First-principles data

## low-density amorphous InGaZnO4 (5.53 g/cm³), O atom (bonded to 2 In and 1 Ga; 3.83 Å from the defect) at an O vacancy (charge +2; the missing O was bonded to 2 In, 1 Ga and 1 Zn; nearest metals Ga at 2.0 Å, Zn at 2.0 Å, In at 2.2 Å, In at 2.7 Å and In at 2.8 Å)
DFT-r2SCAN results
remark: not checked against measurements; a learned potential made the glass; without the cell's charged background, about 0.2 eV higher per unit of positive charge; with the core hole its sign may differ
O 1s BE shift (initial state only) vs. mean O BE of the defect-free film: 0.14 eV
defect-induced initial-state shift in the O 1s binding energy of the same atom: 0.03 eV